Simulation summary

Task: estimate the DD-PBE0 result for a substitutional chlorine impurity (Cl_O) in amorphous In-Ga-Zn-O of composition In:Ga:Zn = 2:1:2 (on a fourfold-coordinated O site with Zn (2.03, 2.08 Å) and In (2.11, 2.25 Å) neighbors in the defect-free host) (remark: a learned potential made the glass; not checked against measurements; one site in one model; a lower form exists; includes a lasting rearrangement of the glass).
Answer: Fermi level, counted upwards from the conduction band minimum, at which the ion takes two electrons and parts into a neutral O vacancy and a distant ion (charge +1) 0.36 eV

Q: What does hybrid DFT (HSE06) give for a substitutional fluorine impurity (F_O) in amorphous In-Ga-Zn-O of composition In:Ga:Zn = 10:1:1 (O site originally coordinated by four In atoms at 2.09, 2.15, 2.26 and 2.42 Å) (remark: a learned potential made the glass; not checked against measurements; one site in one model)?
A: The Fermi level, counted upwards from the conduction band minimum, at which the ion takes two electrons and parts into a neutral O vacancy and a distant ion (charge +1) is 0.75 eV.

Q: What does HSE06 (relaxed in HSE06) give for low-density amorphous InGaZnO₄ (4.75 g/cm³) with one O atom replaced by F (mean value over the sites) (remark: a learned potential made the glass; not checked against measurements)?
A: The Fermi level, counted upwards from the conduction band minimum, at which the ion takes two electrons and parts into a neutral O vacancy and a distant ion (charge +1) is 0.21 eV.

Q: What does HSE06 (relaxed in HSE06) give for F on O's site in amorphous In-Ga-Zn oxide (In:Ga:Zn = 1:1:4) (at an O site originally bonded to Ga at 1.82 Å, Zn at 1.89 Å, Zn at 1.92 Å) (remark: a learned potential made the glass; not checked against measurements; one site in one model)?
A: The Fermi level, counted upwards from the conduction band minimum, at which the ion takes two electrons and parts into a neutral O vacancy and a distant ion (charge +1) is 0.42 eV.